Calculated properties

MnCoPd3Ni3 (space group P-4m2, #115) ((001) biaxial strain, ε = +1%) was studied in GGA-PBEsol, where its atomic volume equals 12.5 Å3/atom.